Relaxed structures from a DFT study of HCOO adsorbed on Ir(111) precovered with 2.5 Me-amd per nm²

They can include metastable forms and reference structures, such as a clean host or a free molecule. Learned potentials proposed many of the starting structures, and made any amorphous part.

A slab (C17H37Ir150N8O2), relaxed in rev-vdW-DF2 with the first 100 atoms held:
214
Lattice="13.643 0 0 -6.8215 11.8152 0 0 0 30" pbc="T T F"
Ir 1.364 0.788 6
Ir 4.093 0.788 6
Ir 6.821 0.788 6
Ir 9.55 0.788 6
Ir 12.279 0.788 6
Ir 0 3.151 6
Ir 2.729 3.151 6
Ir 5.457 3.151 6
Ir 8.186 3.151 6
Ir 10.914 3.151 6
Ir -1.364 5.514 6
Ir 1.364 5.514 6
Ir 4.093 5.514 6
Ir 6.822 5.514 6
Ir 9.55 5.514 6
Ir -2.729 7.877 6
Ir 0 7.877 6
Ir 2.729 7.877 6
Ir 5.457 7.877 6
Ir 8.186 7.877 6
Ir -4.093 10.24 6
Ir -1.364 10.24 6
Ir 1.364 10.24 6
Ir 4.093 10.24 6
Ir 6.822 10.24 6
Ir 0 0 8.228
Ir 2.729 0 8.228
Ir 5.457 0 8.228
Ir 8.186 0 8.228
Ir 10.914 0 8.228
Ir -1.364 2.363 8.228
Ir 1.364 2.363 8.228
Ir 4.093 2.363 8.228
Ir 6.822 2.363 8.228
Ir 9.55 2.363 8.228
Ir -2.729 4.726 8.228
Ir 0 4.726 8.228
Ir 2.729 4.726 8.228
Ir 5.457 4.726 8.228
Ir 8.186 4.726 8.228
Ir -4.093 7.089 8.228
Ir -1.364 7.089 8.228
Ir 1.364 7.089 8.228
Ir 4.093 7.089 8.228
Ir 6.821 7.089 8.228
Ir -5.457 9.452 8.228
Ir -2.729 9.452 8.228
Ir 0 9.452 8.228
Ir 2.729 9.452 8.228
Ir 5.457 9.452 8.228
Ir 0 1.575 10.456
Ir 2.729 1.575 10.456
Ir 5.457 1.575 10.456
Ir 8.186 1.575 10.456
Ir 10.914 1.575 10.456
Ir -1.364 3.938 10.456
Ir 1.364 3.938 10.456
Ir 4.093 3.938 10.456
Ir 6.822 3.938 10.456
Ir 9.55 3.938 10.456
Ir -2.729 6.301 10.456
Ir 0 6.301 10.456
Ir 2.729 6.301 10.456
Ir 5.457 6.301 10.456
Ir 8.186 6.301 10.456
Ir -4.093 8.665 10.456
Ir -1.364 8.665 10.456
Ir 1.364 8.665 10.456
Ir 4.093 8.665 10.456
Ir 6.821 8.665 10.456
Ir -5.457 11.027 10.456
Ir -2.729 11.027 10.456
Ir 0 11.027 10.456
Ir 2.729 11.027 10.456
Ir 5.457 11.027 10.456
Ir 1.364 0.788 12.684
Ir 4.093 0.788 12.684
Ir 6.821 0.788 12.684
Ir 9.55 0.788 12.684
Ir 12.279 0.788 12.684
Ir 0 3.151 12.684
Ir 2.729 3.151 12.684
Ir 5.457 3.151 12.684
Ir 8.186 3.151 12.684
Ir 10.914 3.151 12.684
Ir -1.364 5.514 12.684
Ir 1.364 5.514 12.684
Ir 4.093 5.514 12.684
Ir 6.822 5.514 12.684
Ir 9.55 5.514 12.684
Ir -2.729 7.877 12.684
Ir 0 7.877 12.684
Ir 2.729 7.877 12.684
Ir 5.457 7.877 12.684
Ir 8.186 7.877 12.684
Ir -4.093 10.24 12.684
Ir -1.364 10.24 12.684
Ir 1.364 10.24 12.684
Ir 4.093 10.24 12.684
Ir 6.822 10.24 12.684
Ir 10.912 0.021 14.91
Ir 1.366 2.383 14.903
Ir 4.091 2.379 14.902
Ir 6.82 2.363 14.88
Ir 9.552 2.36 14.908
Ir 12.262 2.353 14.91
Ir 0.016 4.718 14.913
Ir 2.729 4.739 14.945
Ir 5.441 4.718 14.916
Ir 8.2 4.715 14.915
Ir 10.901 4.715 14.906
Ir -4.089 7.087 14.88
Ir -1.357 7.105 14.912
Ir 1.366 7.09 14.921
Ir 4.09 7.082 14.902
Ir 6.823 7.105 14.914
Ir -2.711 9.442 14.907
Ir 0.01 9.445 14.944
Ir 2.72 9.45 14.897
Ir 5.478 9.445 14.9
Ir -5.454 9.454 14.904
Ir -6.801 11.806 14.907
Ir -4.107 11.804 14.903
Ir -1.351 11.803 14.904
Ir 1.351 11.8 14.915
Ir 2.73 1.546 17.041
Ir 0.001 1.573 17.046
Ir 8.154 1.573 17.05
Ir -1.35 3.96 17.049
Ir -4.081 8.637 17.048
Ir 4.115 8.693 17.041
Ir -2.753 11.041 17.045
Ir 5.431 11.035 17.044
Ir 5.458 1.576 17.053
Ir 6.825 3.933 17.058
Ir -2.734 6.299 17.059
Ir -0.025 6.286 17.062
Ir 2.747 6.338 17.13
Ir 5.477 6.294 17.06
Ir 8.189 6.308 17.06
Ir 1.402 8.663 17.132
Ir 2.742 11.032 17.062
Ir 10.917 1.584 17.193
Ir 1.359 3.919 17.189
Ir 4.096 3.914 17.197
Ir 9.55 3.938 17.204
Ir -1.386 8.673 17.194
Ir 6.82 8.668 17.198
Ir -5.467 11.026 17.192
Ir -0.026 11.04 17.189
N 10.838 1.73 19.248
N 1.544 3.839 19.238
N 3.887 3.838 19.244
N -1.356 8.892 19.243
N -5.507 10.847 19.244
N -0.153 10.903 19.237
N 9.652 3.75 19.261
O 2.738 6.56 19.273
O 1.592 8.532 19.275
N 6.91 8.851 19.251
H 12.267 0.212 19.414
H 2.023 0.987 19.44
H 7.477 1.009 19.409
H -0.508 3.466 19.4
H 5.94 3.497 19.421
H 8.92 5.698 19.44
H -2.744 7.342 19.417
H 5.451 7.367 19.442
C 2.19 7.561 19.817
C 10.17 2.692 19.896
C 2.714 3.909 19.883
C 7.622 9.79 19.885
C -0.69 9.861 19.882
C 1.998 0.058 20.029
C 7.349 0.108 20.03
C 11.489 0.683 20.034
C 0.318 3.827 20.032
C -2.004 7.858 20.045
C 5.104 3.837 20.051
C 9.052 4.807 20.073
C 6.231 7.839 20.058
H -3.772 11.593 20.239
H 1.535 11.584 20.336
H 3.958 11.7 20.325
H 8.052 4.522 20.449
H 0.044 4.845 20.376
H 5.352 4.853 20.413
H 6.923 7.038 20.382
H -1.278 7.094 20.39
H 6.768 0.394 20.924
H 11.978 1.089 20.937
H 5.028 3.15 20.912
H 0.396 3.155 20.904
H 9.695 5.085 20.926
H 2.252 7.595 20.927
H -2.534 8.28 20.917
H 5.744 8.28 20.944
H 1.474 0.269 20.977
C 9.978 2.572 21.394
C 2.713 4.098 21.385
C 7.878 9.64 21.37
C -0.51 9.766 21.381
H -4.779 10.043 21.632
H 9.964 1.522 21.704
H 9.029 3.026 21.701
H 1.815 4.631 21.71
H 3.582 4.686 21.699
H 7.857 8.586 21.665
H -0.554 8.726 21.718
H 0.466 10.169 21.674
H 2.746 3.133 21.919
H -1.286 10.332 21.924
H 10.785 3.079 21.95
H 7.126 10.175 21.975

A slab (C17H37Ir150N8O2), relaxed in rev-vdW-DF2 with the first 100 atoms held:
214
Lattice="13.643 0 0 -6.8215 11.8152 0 0 0 30" pbc="T T F"
Ir 1.364 0.788 6
Ir 4.093 0.788 6
Ir 6.821 0.788 6
Ir 9.55 0.788 6
Ir 12.279 0.788 6
Ir 0 3.151 6
Ir 2.729 3.151 6
Ir 5.457 3.151 6
Ir 8.186 3.151 6
Ir 10.914 3.151 6
Ir -1.364 5.514 6
Ir 1.364 5.514 6
Ir 4.093 5.514 6
Ir 6.822 5.514 6
Ir 9.55 5.514 6
Ir -2.729 7.877 6
Ir 0 7.877 6
Ir 2.729 7.877 6
Ir 5.457 7.877 6
Ir 8.186 7.877 6
Ir -4.093 10.24 6
Ir -1.364 10.24 6
Ir 1.364 10.24 6
Ir 4.093 10.24 6
Ir 6.822 10.24 6
Ir 0 0 8.228
Ir 2.729 0 8.228
Ir 5.457 0 8.228
Ir 8.186 0 8.228
Ir 10.914 0 8.228
Ir -1.364 2.363 8.228
Ir 1.364 2.363 8.228
Ir 4.093 2.363 8.228
Ir 6.822 2.363 8.228
Ir 9.55 2.363 8.228
Ir -2.729 4.726 8.228
Ir 0 4.726 8.228
Ir 2.729 4.726 8.228
Ir 5.457 4.726 8.228
Ir 8.186 4.726 8.228
Ir -4.093 7.089 8.228
Ir -1.364 7.089 8.228
Ir 1.364 7.089 8.228
Ir 4.093 7.089 8.228
Ir 6.821 7.089 8.228
Ir -5.457 9.452 8.228
Ir -2.729 9.452 8.228
Ir 0 9.452 8.228
Ir 2.729 9.452 8.228
Ir 5.457 9.452 8.228
Ir 0 1.575 10.456
Ir 2.729 1.575 10.456
Ir 5.457 1.575 10.456
Ir 8.186 1.575 10.456
Ir 10.914 1.575 10.456
Ir -1.364 3.938 10.456
Ir 1.364 3.938 10.456
Ir 4.093 3.938 10.456
Ir 6.822 3.938 10.456
Ir 9.55 3.938 10.456
Ir -2.729 6.301 10.456
Ir 0 6.301 10.456
Ir 2.729 6.301 10.456
Ir 5.457 6.301 10.456
Ir 8.186 6.301 10.456
Ir -4.093 8.665 10.456
Ir -1.364 8.665 10.456
Ir 1.364 8.665 10.456
Ir 4.093 8.665 10.456
Ir 6.821 8.665 10.456
Ir -5.457 11.027 10.456
Ir -2.729 11.027 10.456
Ir 0 11.027 10.456
Ir 2.729 11.027 10.456
Ir 5.457 11.027 10.456
Ir 1.364 0.788 12.684
Ir 4.093 0.788 12.684
Ir 6.821 0.788 12.684
Ir 9.55 0.788 12.684
Ir 12.279 0.788 12.684
Ir 0 3.151 12.684
Ir 2.729 3.151 12.684
Ir 5.457 3.151 12.684
Ir 8.186 3.151 12.684
Ir 10.914 3.151 12.684
Ir -1.364 5.514 12.684
Ir 1.364 5.514 12.684
Ir 4.093 5.514 12.684
Ir 6.822 5.514 12.684
Ir 9.55 5.514 12.684
Ir -2.729 7.877 12.684
Ir 0 7.877 12.684
Ir 2.729 7.877 12.684
Ir 5.457 7.877 12.684
Ir 8.186 7.877 12.684
Ir -4.093 10.24 12.684
Ir -1.364 10.24 12.684
Ir 1.364 10.24 12.684
Ir 4.093 10.24 12.684
Ir 6.822 10.24 12.684
Ir 2.726 0.02 14.907
Ir -1.364 2.363 14.88
Ir 1.367 2.363 14.906
Ir 4.076 2.354 14.906
Ir 6.826 2.382 14.907
Ir 9.549 2.38 14.909
Ir 0.012 4.718 14.912
Ir 2.71 4.731 14.944
Ir 5.472 4.718 14.912
Ir 8.184 4.727 14.908
Ir 10.897 4.719 14.912
Ir -4.087 7.092 14.879
Ir -1.361 7.108 14.916
Ir 1.365 7.086 14.918
Ir 4.089 7.077 14.893
Ir 6.824 7.108 14.909
Ir -2.711 9.446 14.904
Ir 0.014 9.444 14.948
Ir 2.721 9.446 14.901
Ir 8.172 9.448 14.909
Ir 5.462 9.453 14.897
Ir -1.345 11.804 14.904
Ir 1.352 11.804 14.914
Ir 4.105 11.803 14.912
Ir 6.809 11.804 14.909
Ir 5.46 1.578 17.044
Ir 8.193 1.552 17.049
Ir 4.121 3.951 17.048
Ir 8.201 6.335 17.047
Ir 4.102 8.662 17.031
Ir -2.757 11.035 17.038
Ir -0.032 1.569 17.05
Ir 10.914 1.579 17.055
Ir -1.371 3.929 17.055
Ir -2.739 6.3 17.063
Ir -0.034 6.282 17.058
Ir 2.748 6.3 17.138
Ir 5.468 6.306 17.055
Ir 1.401 8.648 17.134
Ir -4.097 8.664 17.058
Ir -5.433 11.044 17.058
Ir 2.739 11.031 17.062
Ir 2.736 1.582 17.188
Ir 1.352 3.923 17.2
Ir 6.82 3.933 17.188
Ir 9.538 3.934 17.207
Ir -1.389 8.673 17.2
Ir 6.828 8.679 17.195
Ir -0.014 11.036 17.191
Ir 5.458 11.033 17.196
N 2.657 1.73 19.241
N 6.971 3.919 19.243
N 6.68 8.802 19.245
N -1.347 8.898 19.249
N -0.136 10.904 19.239
N 5.575 10.866 19.248
N 1.367 3.685 19.253
N 9.312 3.949 19.26
O 2.814 6.535 19.274
O 1.631 8.49 19.282
H 4.147 0.275 19.415
H 7.462 1.023 19.409
H 11.87 1.06 19.445
H 4.948 3.414 19.398
H 11.356 3.597 19.442
H 0.359 5.506 19.433
H 7.973 7.173 19.438
H -2.738 7.35 19.427
C 2.268 7.538 19.817
C 1.922 2.643 19.885
C 8.135 4.022 19.894
C 6.023 9.777 19.883
C -0.675 9.864 19.886
C 7.349 0.121 20.03
C 3.335 0.698 20.025
C 5.735 3.864 20.023
C 7.208 7.693 20.035
C 11.852 0.143 20.051
C 10.526 3.946 20.072
C 0.611 4.639 20.061
C -2.014 7.882 20.061
H 5.38 4.872 20.309
H 6.418 6.955 20.274
H 1.543 11.618 20.338
H -4.171 11.681 20.281
H 3.976 11.774 20.333
H -0.343 4.208 20.414
H -2.855 4.96 20.429
H -1.297 7.131 20.447
H 6.763 0.397 20.924
H 3.783 1.108 20.947
H 5.846 3.24 20.926
H 10.442 3.266 20.938
H 1.193 4.992 20.928
H 2.363 7.591 20.923
H -2.566 8.326 20.907
H 12.45 0.324 20.961
H 7.684 8.041 20.968
C 1.69 2.484 21.373
C 8.125 4.247 21.392
C 5.753 9.629 21.366
C -0.494 9.77 21.385
H 5.607 8.574 21.626
H 1.764 1.435 21.674
H 0.691 2.841 21.65
H 7.212 4.765 21.704
H 8.981 4.859 21.698
H -0.537 8.73 21.722
H 0.482 10.175 21.676
H 4.848 10.173 21.654
H 8.179 3.295 21.948
H -1.272 10.335 21.928
H 2.423 3.061 21.963
H 6.587 10.011 21.979

A slab (C17H37Ir150N8O2), relaxed in rev-vdW-DF2 with the first 100 atoms held:
214
Lattice="13.643 0 0 -6.8215 11.8152 0 0 0 30" pbc="T T F"
Ir 1.364 0.788 6
Ir 4.093 0.788 6
Ir 6.821 0.788 6
Ir 9.55 0.788 6
Ir 12.279 0.788 6
Ir 0 3.151 6
Ir 2.729 3.151 6
Ir 5.457 3.151 6
Ir 8.186 3.151 6
Ir 10.914 3.151 6
Ir -1.364 5.514 6
Ir 1.364 5.514 6
Ir 4.093 5.514 6
Ir 6.822 5.514 6
Ir 9.55 5.514 6
Ir -2.729 7.877 6
Ir 0 7.877 6
Ir 2.729 7.877 6
Ir 5.457 7.877 6
Ir 8.186 7.877 6
Ir -4.093 10.24 6
Ir -1.364 10.24 6
Ir 1.364 10.24 6
Ir 4.093 10.24 6
Ir 6.822 10.24 6
Ir 0 0 8.228
Ir 2.729 0 8.228
Ir 5.457 0 8.228
Ir 8.186 0 8.228
Ir 10.914 0 8.228
Ir -1.364 2.363 8.228
Ir 1.364 2.363 8.228
Ir 4.093 2.363 8.228
Ir 6.822 2.363 8.228
Ir 9.55 2.363 8.228
Ir -2.729 4.726 8.228
Ir 0 4.726 8.228
Ir 2.729 4.726 8.228
Ir 5.457 4.726 8.228
Ir 8.186 4.726 8.228
Ir -4.093 7.089 8.228
Ir -1.364 7.089 8.228
Ir 1.364 7.089 8.228
Ir 4.093 7.089 8.228
Ir 6.821 7.089 8.228
Ir -5.457 9.452 8.228
Ir -2.729 9.452 8.228
Ir 0 9.452 8.228
Ir 2.729 9.452 8.228
Ir 5.457 9.452 8.228
Ir 0 1.575 10.456
Ir 2.729 1.575 10.456
Ir 5.457 1.575 10.456
Ir 8.186 1.575 10.456
Ir 10.914 1.575 10.456
Ir -1.364 3.938 10.456
Ir 1.364 3.938 10.456
Ir 4.093 3.938 10.456
Ir 6.822 3.938 10.456
Ir 9.55 3.938 10.456
Ir -2.729 6.301 10.456
Ir 0 6.301 10.456
Ir 2.729 6.301 10.456
Ir 5.457 6.301 10.456
Ir 8.186 6.301 10.456
Ir -4.093 8.665 10.456
Ir -1.364 8.665 10.456
Ir 1.364 8.665 10.456
Ir 4.093 8.665 10.456
Ir 6.821 8.665 10.456
Ir -5.457 11.027 10.456
Ir -2.729 11.027 10.456
Ir 0 11.027 10.456
Ir 2.729 11.027 10.456
Ir 5.457 11.027 10.456
Ir 1.364 0.788 12.684
Ir 4.093 0.788 12.684
Ir 6.821 0.788 12.684
Ir 9.55 0.788 12.684
Ir 12.279 0.788 12.684
Ir 0 3.151 12.684
Ir 2.729 3.151 12.684
Ir 5.457 3.151 12.684
Ir 8.186 3.151 12.684
Ir 10.914 3.151 12.684
Ir -1.364 5.514 12.684
Ir 1.364 5.514 12.684
Ir 4.093 5.514 12.684
Ir 6.822 5.514 12.684
Ir 9.55 5.514 12.684
Ir -2.729 7.877 12.684
Ir 0 7.877 12.684
Ir 2.729 7.877 12.684
Ir 5.457 7.877 12.684
Ir 8.186 7.877 12.684
Ir -4.093 10.24 12.684
Ir -1.364 10.24 12.684
Ir 1.364 10.24 12.684
Ir 4.093 10.24 12.684
Ir 6.822 10.24 12.684
Ir 5.454 0.02 14.904
Ir 8.19 0.001 14.875
Ir 1.365 2.359 14.88
Ir 4.092 2.361 14.905
Ir 6.807 2.353 14.909
Ir 9.548 2.387 14.916
Ir 12.279 2.36 14.879
Ir 0.003 4.748 14.91
Ir 2.74 4.716 14.914
Ir 5.443 4.713 14.902
Ir 8.185 4.728 14.904
Ir 10.898 4.722 14.914
Ir -1.349 7.082 14.914
Ir 1.363 7.087 14.91
Ir 4.093 7.104 14.904
Ir 6.841 7.078 14.903
Ir 9.535 7.096 14.944
Ir -2.741 9.441 14.904
Ir 0.018 9.445 14.906
Ir 2.727 9.431 14.947
Ir -5.452 9.451 14.915
Ir 5.459 9.451 14.905
Ir -4.108 11.804 14.906
Ir 4.105 11.806 14.904
Ir 6.823 11.792 14.947
Ir 6.819 3.931 17.037
Ir -2.707 6.305 17.048
Ir 2.746 6.283 17.048
Ir 5.45 6.295 17.045
Ir 6.814 8.637 17.039
Ir -1.372 8.692 17.045
Ir -2.702 11.049 17.046
Ir 0.005 11.04 17.049
Ir -0.009 1.605 17.065
Ir 2.697 1.573 17.052
Ir 8.19 1.564 17.063
Ir 10.916 1.575 17.061
Ir -1.354 3.918 17.057
Ir 1.355 3.918 17.066
Ir 4.098 8.648 17.139
Ir 5.441 11.029 17.136
Ir 2.706 11.065 17.054
Ir 5.46 1.587 17.199
Ir 4.092 3.939 17.187
Ir 9.557 3.938 17.191
Ir -0.005 6.305 17.189
Ir 8.18 6.285 17.186
Ir -4.072 8.695 17.188
Ir 1.333 8.671 17.206
Ir -5.432 11.028 17.188
N 4.182 3.796 19.243
N 9.405 4.089 19.248
N 8.085 6.021 19.23
N 0.084 6.431 19.244
N -4.016 8.922 19.239
N -5.237 10.921 19.247
N 5.336 1.76 19.251
N 1.18 8.506 19.262
O 4.321 8.749 19.272
O 5.32 10.806 19.27
H 6.753 0.247 19.448
H -1.227 4.811 19.377
H 3.522 5.774 19.434
H -3.125 7.041 19.436
H 1.875 10.473 19.434
H 0.285 0.733 19.451
H 10.915 2.667 19.507
H 7.213 7.904 19.458
C 4.855 9.764 19.811
C 4.661 2.725 19.886
C 8.585 4.951 19.861
C 0.677 7.437 19.897
C -4.486 10.007 19.871
C 1.089 0.245 20.018
C 5.951 0.702 20.046
C 10.033 3.038 20.048
C 3.54 4.848 20.029
C -0.536 5.365 20.029
H 6.184 6.574 20.025
C 7.23 6.936 19.982
C -3.19 7.986 19.996
H -2.155 8.365 20.115
C 1.534 9.659 20.09
H 1.885 0.999 20.177
H 9.355 2.174 20.189
H 2.491 4.589 20.268
H -1.593 11.713 20.287
H 0.208 4.636 20.403
H 0.661 10.021 20.663
H 2.35 9.433 20.795
H -1.119 5.762 20.878
H 4.918 9.736 20.919
H 6.4 1.088 20.978
H 10.364 3.414 21.031
H 4.087 5.059 20.964
H 7.605 7.107 21.006
H -3.617 7.766 20.991
H -6.156 11.748 20.987
C 8.175 4.688 21.295
C -4.12 10.207 21.328
C 4.407 2.591 21.374
C 0.778 7.374 21.406
H 8.234 3.619 21.526
H 7.139 5.011 21.457
H -3.089 9.88 21.511
H 3.438 3.031 21.639
H -4.195 11.258 21.619
H 4.39 1.538 21.675
H 0.789 6.339 21.761
H 1.696 7.859 21.755
H -0.072 7.888 21.889
H 5.181 3.1 21.973
H 8.811 5.227 22.018
H -4.777 9.623 21.995

A slab (C17H37Ir150N8O2), relaxed in rev-vdW-DF2 with the first 100 atoms held:
214
Lattice="13.643 0 0 -6.8215 11.8152 0 0 0 30" pbc="T T F"
Ir 1.364 0.788 6
Ir 4.093 0.788 6
Ir 6.821 0.788 6
Ir 9.55 0.788 6
Ir 12.279 0.788 6
Ir 0 3.151 6
Ir 2.729 3.151 6
Ir 5.457 3.151 6
Ir 8.186 3.151 6
Ir 10.914 3.151 6
Ir -1.364 5.514 6
Ir 1.364 5.514 6
Ir 4.093 5.514 6
Ir 6.822 5.514 6
Ir 9.55 5.514 6
Ir -2.729 7.877 6
Ir 0 7.877 6
Ir 2.729 7.877 6
Ir 5.457 7.877 6
Ir 8.186 7.877 6
Ir -4.093 10.24 6
Ir -1.364 10.24 6
Ir 1.364 10.24 6
Ir 4.093 10.24 6
Ir 6.822 10.24 6
Ir 0 0 8.228
Ir 2.729 0 8.228
Ir 5.457 0 8.228
Ir 8.186 0 8.228
Ir 10.914 0 8.228
Ir -1.364 2.363 8.228
Ir 1.364 2.363 8.228
Ir 4.093 2.363 8.228
Ir 6.822 2.363 8.228
Ir 9.55 2.363 8.228
Ir -2.729 4.726 8.228
Ir 0 4.726 8.228
Ir 2.729 4.726 8.228
Ir 5.457 4.726 8.228
Ir 8.186 4.726 8.228
Ir -4.093 7.089 8.228
Ir -1.364 7.089 8.228
Ir 1.364 7.089 8.228
Ir 4.093 7.089 8.228
Ir 6.821 7.089 8.228
Ir -5.457 9.452 8.228
Ir -2.729 9.452 8.228
Ir 0 9.452 8.228
Ir 2.729 9.452 8.228
Ir 5.457 9.452 8.228
Ir 0 1.575 10.456
Ir 2.729 1.575 10.456
Ir 5.457 1.575 10.456
Ir 8.186 1.575 10.456
Ir 10.914 1.575 10.456
Ir -1.364 3.938 10.456
Ir 1.364 3.938 10.456
Ir 4.093 3.938 10.456
Ir 6.822 3.938 10.456
Ir 9.55 3.938 10.456
Ir -2.729 6.301 10.456
Ir 0 6.301 10.456
Ir 2.729 6.301 10.456
Ir 5.457 6.301 10.456
Ir 8.186 6.301 10.456
Ir -4.093 8.665 10.456
Ir -1.364 8.665 10.456
Ir 1.364 8.665 10.456
Ir 4.093 8.665 10.456
Ir 6.821 8.665 10.456
Ir -5.457 11.027 10.456
Ir -2.729 11.027 10.456
Ir 0 11.027 10.456
Ir 2.729 11.027 10.456
Ir 5.457 11.027 10.456
Ir 1.364 0.788 12.684
Ir 4.093 0.788 12.684
Ir 6.821 0.788 12.684
Ir 9.55 0.788 12.684
Ir 12.279 0.788 12.684
Ir 0 3.151 12.684
Ir 2.729 3.151 12.684
Ir 5.457 3.151 12.684
Ir 8.186 3.151 12.684
Ir 10.914 3.151 12.684
Ir -1.364 5.514 12.684
Ir 1.364 5.514 12.684
Ir 4.093 5.514 12.684
Ir 6.822 5.514 12.684
Ir 9.55 5.514 12.684
Ir -2.729 7.877 12.684
Ir 0 7.877 12.684
Ir 2.729 7.877 12.684
Ir 5.457 7.877 12.684
Ir 8.186 7.877 12.684
Ir -4.093 10.24 12.684
Ir -1.364 10.24 12.684
Ir 1.364 10.24 12.684
Ir 4.093 10.24 12.684
Ir 6.822 10.24 12.684
Ir 2.727 0.001 14.907
Ir -1.359 2.377 14.911
Ir 1.362 2.381 14.916
Ir 4.094 2.362 14.878
Ir 6.824 2.378 14.911
Ir 9.553 2.359 14.882
Ir -2.713 4.718 14.916
Ir 0.002 4.724 14.907
Ir 2.709 4.721 14.911
Ir 5.476 4.718 14.916
Ir 8.188 4.727 14.908
Ir -1.365 7.09 14.877
Ir 1.369 7.108 14.913
Ir 4.09 7.095 14.899
Ir 6.84 7.075 14.908
Ir 9.535 7.075 14.912
Ir 0.017 9.446 14.912
Ir 5.446 9.442 14.905
Ir -5.451 9.472 14.906
Ir -2.726 9.474 14.908
Ir -6.807 11.81 14.914
Ir -1.379 11.807 14.909
Ir 1.378 11.805 14.911
Ir 4.079 11.8 14.913
Ir 2.74 9.443 14.952
Ir -0.015 6.331 17.05
Ir -4.076 8.635 17.05
Ir 6.838 8.671 17.039
Ir -0.022 11.058 17.044
Ir -0.007 1.547 17.059
Ir 2.742 1.604 17.053
Ir 5.444 1.576 17.061
Ir 8.189 1.584 17.06
Ir 10.916 1.58 17.061
Ir 4.089 3.935 17.056
Ir 9.566 3.91 17.05
Ir -2.714 6.312 17.063
Ir 2.724 6.289 17.058
Ir 5.433 6.292 17.055
Ir -1.373 8.647 17.058
Ir 5.462 11.034 17.057
Ir -1.358 3.935 17.198
Ir 1.361 3.93 17.201
Ir 6.824 3.942 17.207
Ir 8.187 6.299 17.194
Ir 4.147 8.638 17.165
Ir 1.344 8.681 17.191
Ir -5.457 11.02 17.189
Ir -2.737 11.024 17.199
Ir 2.706 11.045 17.198
N -1.17 3.981 19.249
N 8.07 6.17 19.242
H 5.196 6.684 19.184
N 1.419 8.849 19.235
N 2.548 10.9 19.241
N -5.274 11.024 19.239
N -2.932 11.018 19.247
N 1.171 3.931 19.252
N 6.942 4.116 19.256
O 4.345 8.556 19.273
H 10.05 1.054 19.416
H 5.663 2.473 19.424
H 3.187 3.413 19.434
H 10.411 3.682 19.436
H 0.156 7.191 19.427
H 8.68 8.167 19.386
H -0.898 10.565 19.43
H 6.334 10.566 19.435
C 0.003 4.059 19.89
C 7.56 5.118 19.896
C 4.868 7.538 19.883
C 2.065 9.828 19.881
C -4.106 11.122 19.884
C 9.95 0.159 20.046
C 11.247 4.066 20.041
C 8.579 7.288 20.04
C 0.902 7.736 20.027
C 7.137 11.029 20.029
C 6.349 3.05 20.062
C 2.395 3.86 20.052
C -1.712 10.965 20.053
H -0.005 0.247 20.268
H -2.637 5.114 20.302
H 1.71 7.025 20.289
H 5.421 0.153 20.398
H 7.118 2.345 20.435
H 2.748 4.863 20.361
H 4.138 11.706 20.409
H -4.06 7.073 20.452
H 9.309 0.418 20.905
H 2.265 3.226 20.945
H 5.772 3.452 20.912
H 7.886 7.548 20.857
H -1.829 10.299 20.925
H 11.308 3.461 20.962
H 0.408 8.08 20.951
H 7.237 10.445 20.957
O 5.026 7.426 21.095
C 0.002 4.325 21.381
C 7.677 5.072 21.403
C 2.262 9.703 21.375
C -4.112 11.383 21.375
H 2.479 8.663 21.642
H 3.615 0.102 21.682
H 1.846 0.181 21.654
H 0.933 4.804 21.698
H -0.826 4.991 21.653
H 8.589 5.577 21.739
H 3.114 10.298 21.712
H 7.712 4.041 21.768
H 6.816 5.583 21.866
H 1.366 10.029 21.931
H -0.115 3.395 21.962
H -4.166 10.446 21.956
